Computed values

Crystal, System, Theory, Remark, Result
interstitial O in amorphous In-Ga oxide (In:Ga = 1:2), "at a site where it rests at charge 0 as a peroxide ion, with O bonded to Ga at 1.91 Å, Ga at 1.94 Å, and O bonded to Ga at 1.99 Å, Ga at 2.03 Å", HSE06 (relaxed in HSE06), "a learned potential made the glass; not checked against measurements, and a related check on crystals missed; the RPA puts such levels lower in energy; one site in one model", transition level (0/2-) below Ec 1.05 eV
amorphous indium zinc oxide (2:1 In:Zn) with one O replaced by N, "at an O site originally bonded to Zn at 1.90 Å, In at 2.05 Å, In at 2.08 Å", HISS, "a learned potential made the glass; not checked against measurements, and a related check on crystals missed; a single hole may be bound too weakly; one site in one model", donor level (+/0) below Ec 0.79 eV; donor level (+/0) above Ev 2.04 eV